compound; symmetry; functional; remark; highest-frequency Γ mode without LO–TO splitting [cm⁻¹]
Nb8Ag; I4/mmm; PBEsol; without LO-TO splitting; 227
PtNi2CuGa4; P4mm; PBEsol; without LO-TO splitting; 225
BaFeSb2O6; R3; r2SCAN; without LO-TO splitting; 692
V2WRe2; R-3m; PBEsol; without LO-TO splitting; 295
Ga2Al4P3As3; Pm; MACE-MPA-0+D3(BJ) (machine-learned potential); without LO-TO splitting; 424
MgTaAg6; P4/mmm; EAM (force field); without LO-TO splitting; 271
Hf3Zr3CoBi2; P-62m; SevenNet-l3i5 (machine-learned potential); without LO-TO splitting; 193
Cu6SbSn; P-6m2; SevenNet-l3i5 (machine-learned potential); without LO-TO splitting; 204
C14H18Cu2Cl4N2; C2/m; SevenNet-l3i5+D3(BJ) (machine-learned potential); "doubtful: it relaxed to a cell whose proportions differ from the given one's by over 8%; without LO-TO splitting"; 3156
Ag9Au; Pmmm; GFN1-xTB (tight binding); without LO-TO splitting; 158
CoAu4Cu3; Pmmm; PBEsol; without LO-TO splitting; 209
Ca6IrO; P-31m; PBEsol; without LO-TO splitting; 253
PdO2F2; P-1; SevenNet-0+D3(BJ) (machine-learned potential); without LO-TO splitting; 1069
MoRh8; I4/mmm; PET-OMAD-S (machine-learned potential); without LO-TO splitting; 245
TiTa2WS8; P2/m; rVV10; without LO-TO splitting; 385
Sc2Pb3Ge; Pm; PET-OMat-S (machine-learned potential); without LO-TO splitting; 189